Simulation summary

Calculations on Ba2ZrSnO6 in P4/mmm with PBEsol yield an elastic constant C33 of 308.2 GPa, an elastic constant C44 of 88.88 GPa, a VRH Poisson's ratio of 0.245, a polycrystalline P-wave velocity of 6.529 km/s, a shear sound speed (polycrystalline) of 3.793 km/s and an elastic Debye temperature θD of 515.8 K.

With PBEsol, we obtain for tetragonal GeNi4Pd4Si3 in I4mm an elastic constant C33 of 352.5 GPa, an elastic constant C44 of 75.92 GPa, a VRH Poisson's ratio of 0.341, a polycrystalline P-wave velocity of 5.779 km/s, a shear sound speed (polycrystalline) of 2.842 km/s and an elastic Debye temperature θD of 407.9 K.